DFT results

Calculations on Zn-site Ir (Ir_Zn) in ZnTi2N MAX phase (substituted fraction x = 1/8) with r2SCAN meta-GGA yield an electronic density of states near the Fermi level (within about 0.4 eV) of 0.533 states/eV per atom.